First-principles data

Q: What does DFT-r2SCAN give for LaRhAuGe₂ in P4/nmm?
A: The permittivity at 633 nm (ε1) is -2.1 and the permittivity at 633 nm (ε2) is 13.

Task: estimate the DFT-r2SCAN result for Y₃Sc in Pmmn.
Answer: mean Bader basin volume (Y) 30.2 Å³ and mean Bader basin volume (Sc) 35.3 Å³

Task: estimate the r2SCAN+U result for Rb3Ce(AsO4)2 in P-3m1.
Answer: site moments (Ce) 0.94 μB

Task: estimate the DFT-r2SCAN result for YNi₃B₂ in P6/mmm (remark: metallic, and in good metals electrons carry most of the heat).
Answer: bulk over shear modulus 2.10, longitudinal sound speed 6.77 km/s, transverse sound speed 3.65 km/s, mean sound speed 4.08 km/s, Debye temperature 545 K and minimum lattice thermal conductivity 1.6 W/(m K)

Q: What does r2SCAN+rVV10 give for Rb₃ZnBr₅ in Pnma?
A: The shear modulus is 8.1 GPa, the Young's modulus is 20.8 GPa, the Poisson ratio is 0.28, the density is 3.89 g/cm³, the hydrostatic bulk modulus is 15.8 GPa and the universal anisotropy index is 0.24.
Experiment gives Rb3ZnBr5 (phase not stated) a density of 3.708 g/cm³ (pycnometry).

Task: estimate the r2SCAN with spin–orbit coupling result for Rb₂VI₄Cl₂ in C2/m.
Answer: orbital moments (spins along [0.02 1 0.14], V) -0.060 μB, orbital moments (spins along [0.02 1 0.14], I) 0.007 μB, orbital moments (spins along [0.01 −0.12 1], V) -0.062 μB and orbital moments (spins along [0.01 −0.12 1], I) 0.007 μB

Task: estimate the DFT-r2SCAN result for CoNiRhPt in I4̄m2.
Answer: net magnetic moment 1.12 μB per atom

Q: What does r2SCAN+rVV10 give for Tl(NH3)2Br in C2/c?
A: The mean Bader charge (Tl) is 0.64 e, the mean Bader charge (N) is -1.16 e, the mean Bader charge (H) is 0.40 e and the mean Bader charge (Br) is -0.72 e.